C7H5CuN4S (P21/c) was studied in r2SCAN+rVV10, where its field gradient Vzz (Cu) equals -6.71 ×10²¹ V/m², its field gradient's asymmetry (Cu) equals 0.24, its quadrupole coupling size (Cu) equals 35.7 MHz, its highest NQR line (Cu) equals 18.0 MHz, its field gradient Vzz (S) equals 22.0 ×10²¹ V/m² and its field gradient's asymmetry (S) equals 0.55.